1. N₂H₄ adsorbed on the Rh(100) surface: rev-vdW-DF2 minimum bond length from adsorbed-species nitrogen to surface rhodium 2.15 Å, intramolecular N–H bond length of the adsorbed species 1.03 Å, length of the N–N bond in the adsorbed state 1.46 Å